DFT results

Crystal; Space group; System; Theory; Result
Sr2InReO6; P21/c; (010) surface; r2SCAN; surface energy 0.71 J/m²
monoclinic chromium tetraphosphide; C2/c, monoclinic; -; PBEsol; formation energy -0.38 eV per atom
tetragonal GaNaTe₂; I4/mcm, tetragonal; -; HSEsol; calculated band gap 0.82 eV
tetragonal Ge₇Ti₄Zn(116); I4̄m2, tetragonal; -; r2SCAN; work function 4.37 eV
Ba2PtCu; R3m; -; rev-vdW-DF2; "barrier to sliding 0.56 meV/Å²; barrier to sliding, at the harder gap if there are two 0.56 meV/Å²"
Ti2NiAl3; P63/mmc; -; r2SCAN; mean energy of a set of vacancies 2.16 eV
trigonal calcium magnesium nitride; P3̄m1, trigonal; -; TASK; calculated excess of the least direct gap over the band gap in TASK 0.14 eV
PrPd3Au2; P6/mmm; -; r2SCAN; "density 12.26 g/cm³; energy above competing phases 25 meV/atom; states at Fermi level 0.43 per eV per atom"
hexagonal B₃Ni₇; P6₃mc, hexagonal; point defect Cᵢ; r2SCAN; "binding energy of one added C atom -2.02 eV; volume that one added C atom takes up 8.0 Å³; change of the cell's net moment with one C atom added 0.00 μB"
tetragonal ordered CdTe₀.₂S₀.₈; I4̄m2, tetragonal; neutral point defect V_S, S-rich; r2SCAN+rVV10; formation energy 2.91 eV
Zr2IrZn; Fm-3m; -; r2SCAN; volume 18.1 Å³ per atom
monoclinic AgAlCdTe₃; Cc, monoclinic; -; r2SCAN; "density 5.42 g/cm³; energy above competing phases 13 meV/atom; cohesive energy 2.86 eV/atom"
orthorhombic C₄Ti₃V; Cmmm, orthorhombic; dilute N dopant; r2SCAN; "heat of solution of N on C's site -2.05 eV; heat of solution of N on C's site at saturation 0.18 eV; change of volume by one atom of N on C's site -1.1 Å³"
tetragonal As₂OY₄(100); I4/mmm, tetragonal; -; r2SCAN+rVV10; surface energy 0.86 J/m²
trigonal As₂O₆SnTl₂; P3̄m1, trigonal; -; r2SCAN+rVV10; bulk modulus 52 GPa
Hf7Te; Fm-3m; -; r2SCAN; "elongation of the equilibrium shape 1; flatness of the equilibrium shape 1; share of the equilibrium shape on its main form of face 47 %; mean surface energy of the equilibrium shape 1.59 J/m²; formation energy of a 5 nm particle 0.189 eV per atom; sphericity of the equilibrium shape 0.95"
La27Pt17Ge; P1; -; r2SCAN; "shear modulus 12 GPa; Young's modulus 34 GPa"
orthorhombic AsRhTb(201); Pnma, orthorhombic; -; r2SCAN; work function 3.56 eV
BaZnOTe; P63mc; -; r2SCAN; bulk modulus 47 GPa
orthorhombic Na₅O₄Y; Pmmn, orthorhombic; -; r2SCAN+rVV10; volume 15.8 Å³ per atom
monoclinic CoPb₂₇Sn₈Te₃₆; Pm, monoclinic; -; r2SCAN+rVV10; volume 33.6 Å³ per atom
triclinic ordered InSe₀.₅S₂.₅; P1, triclinic; -; r2SCAN+rVV10; "hole mass in the lightest direction 1.59 mₑ; hole mass in the heaviest direction 6.31 mₑ; distance from the holes' edge to the other spin's 0.00 eV; holes' distance to the next band at their edge 0.23 eV"
orthorhombic Nb₃Ti₅(011); Pmm2, orthorhombic; slab: large; r2SCAN; adsorption energy of Cl by r2SCAN -2.87 eV
triclinic Ag₄Hg₃Se₉Sn₂; P1, triclinic; -; r2SCAN+rVV10; volume 27.0 Å³ per atom